Compound	Symmetry	Functional	Average volume per atom [Å³/atom]
hexagonal AlTi	P6₃/mmc	PBEsol	16.3
tetragonal Ag₂BeSnTe₄	I-42m	PET-OMAD-S (machine-learned potential)	29.5